Computed values

CoGa3Rh4 [Pmmm, no. 47]; r2SCAN meta-GGA; mean Bader basin volume V_Bader of Co: 10.5 Å³; mean Bader basin volume V_Bader of Rh: 16.1 Å³; mean Bader basin volume V_Bader of Ga: 10.7 Å³
FeLaNiSi2 [I-4m2, no. 119]; r²SCAN + spin-orbit coupling; MCA constant: 0.40 MJ/m³; magnetic anisotropy ΔE: 0.21 meV per magnetic atom
CoFeMgO4 [P4122, no. 91]; r²SCAN+U; mean Bader basin volume V_Bader of Mg: 5.2 Å³; mean Bader basin volume V_Bader of Co: 7.3 Å³; mean Bader basin volume V_Bader of Fe: 7.5 Å³; mean Bader basin volume V_Bader of O: 12.8 Å³
MgO [Fm-3m], interstitial Cu; HSE06 hybrid DFT (remark: further charges may be stable); zero-phonon line for electron capture in charge state +2: 5.54 eV; d_FC (electron capture, initial charge state +2): 1.36 eV; average vibrational quantum for electron capture by a centre of charge +2: 75 meV; classical barrier for nonradiative electron capture in the +2 charge state: 3.22 eV; emission peak energy for radiative electron capture in charge state +2: 4.18 eV; luminescence band width at 300 K for capture of an electron by the defect with charge +2: 0.80 eV
CrRh6Ir2 [C2/m]; r2SCAN meta-GGA; magnitude of e²qQ/h at the Ir site: 81.5 MHz; highest zero-field quadrupole resonance frequency of the Ir nuclei: 40.8 MHz
Ba3EuI8 [I4/mmm, no. 139]; r²SCAN + spin-orbit coupling; m_orb(Eu) for M ∥ c: 0.002 μ_B; Eu orbital moment for magnetization along the a axis: 0.002 μ_B
F8OsRb2 [Imm2, no. 44]; r2SCAN meta-GGA; magnitude of e²qQ/h at the Os site: 1533 MHz; highest zero-field quadrupole resonance frequency of the Os nuclei: 766 MHz
CsRhF6 [R-3]; r²SCAN + spin-orbit coupling; m_orb(Rh) for M ∥ [1 0.79 −0.54]: 0.141 μ_B; m_orb(F) for M ∥ [1 0.79 −0.54]: 0.016 μ_B; m_orb(Rh) for M ∥ [−0.51 1 −0.03]: 0.140 μ_B; m_orb(F) for M ∥ [−0.51 1 −0.03]: 0.013 μ_B
PuPd2Au4 [I4/mmm], 197Au Mössbauer spectrum; r2SCAN meta-GGA; QS(Au): 2.49 mm/s; Au-site V_zz: 21.0 ×10²¹ V/m²; EFG asymmetry parameter η at the Au site: 0.86
AuMg2Pd2 [Cmc21, no. 36]; r2SCAN meta-GGA; Au-site V_zz: 8.41 ×10²¹ V/m²; EFG asymmetry parameter η at the Au site: 0.19; magnitude of e²qQ/h at the Au site: 111 MHz; highest zero-field quadrupole resonance frequency of the Au nuclei: 56.0 MHz
AuSO4 (gold(II) sulfate) [P-1, no. 2], at 300 kelvin; r²SCAN+rVV10; median mean free path of heat carriers: 10 nm; median heat-carrier lifetime: 6.8 ps
α-silicon nitride, Nb on the Si site, Wyckoff position 6c at (0.08, 0.51, 0), growth conditions giving the defect its lowest formation energy; r²SCAN with HSE06 band edges; formation energy E_f of the defect with charge +1 for a Fermi level at the top of the valence band: -0.26 eV; formation energy E_f of the defect with charge 0 for a Fermi level at the top of the valence band: 2.81 eV; formation energy E_f of the defect with charge -1 for a Fermi level at the top of the valence band: 6.88 eV; formation energy E_f of the defect with charge -2 for a Fermi level at the top of the valence band: 12.72 eV; formation energy E_f of the defect with charge -3 for a Fermi level at the top of the valence band: 18.01 eV
beta-gallium(III) oxide [C2/m, no. 12], Br on the O site, 4i, frac. coords. 0.16 0 0.61, growth conditions minimizing the defect's E_form; r²SCAN with HSE06 band edges (remark: further charges may be stable); defect formation energy at mid-gap: 1.05 eV
Pd2CuAu [R3m]; r2SCAN meta-GGA; Au-site V_zz: 3.20 ×10²¹ V/m²; EFG asymmetry parameter η at the Au site: 0.00
Mg4Sb2O9 [P-3c1], O vacancy, site 6f at 0.29 0 0.25; DD-RSH-CAM; (0/−1) acceptor level below the conduction band: 0.56 eV
Nb2O15P4 [P21, no. 4], Mo on the Nb site, lattice site 2a (0.22 0.98 0.9), growth environment most favourable for its incorporation; r²SCAN with HSE06 band edges (remark: Its formation energy is below zero at every Fermi level, so either the crystal takes up this defect in bulk, or a competing phase that would limit it isn't listed); defect formation energy at mid-gap: -0.26 eV
Sr2OI2 [Ibam], holes; HSE06 + spin-orbit coupling; thermoelectric power at 900 K and a carrier density of 1e+18 cm⁻³: 716 uV/K; thermoelectric power at 900 K and a carrier density of 1e+19 cm⁻³: 518 uV/K; thermoelectric power at 900 K and a carrier density of 1e+20 cm⁻³: 324 uV/K; thermoelectric power at 900 K and a carrier density of 1e+21 cm⁻³: 146 uV/K
AuYZn11 [C2/m, no. 12]; r2SCAN meta-GGA; Au-site V_zz: -6.51 ×10²¹ V/m²; EFG asymmetry parameter η at the Au site: 0.77; magnitude of e²qQ/h at the Au site: 86.1 MHz; highest zero-field quadrupole resonance frequency of the Au nuclei: 47.1 MHz
FeH2P2O7 (iron(II) dihydrogen pyrophosphate) [C2/c, no. 15], at 300 kelvin; r²SCAN+U; frequency below which phonons contribute 50% of κ_L in 100 nm grains: 77 cm-1; frequency below which phonons contribute 90% of κ_L in 100 nm grains: 202 cm-1
CaIr3Si2 [Imma, no. 74]; r2SCAN meta-GGA; optical dielectric constant (real part, 633 nm): -0.47
AlH4KO14P4 [P-1, no. 2], at 300 kelvin; r²SCAN+rVV10; median τ_ph (heat carriers, lowest-κ direction): 5.3 ps
C2H10As2N2O4 [C2/c, no. 15], Cl on the O site, 8f (0.2, 0.1, 0.2), at equilibrium with the competing phases the host would decompose into; r²SCAN+rVV10 with HSE06 band edges; formation energy E_f of the defect with charge +1 for a Fermi level at the top of the valence band: -0.04 eV
Cu2FePt2 [C2/m, no. 12]; r²SCAN + spin-orbit coupling; orbital moment μ_L of Fe for b-axis magnetisation: 0.050 μ_B; orbital moment μ_L of Pt for b-axis magnetisation: 0.062 μ_B; orbital moment μ_L of Cu for b-axis magnetisation: -0.001 μ_B; m_orb(Fe) for M ∥ [1 0 0.86]: 0.075 μ_B; m_orb(Pt) for M ∥ [1 0 0.86]: 0.068 μ_B; m_orb(Cu) for M ∥ [1 0 0.86]: -0.003 μ_B
AgAuSr4 [P4/mmm, no. 123]; r2SCAN meta-GGA; transport spin polarization: -24 %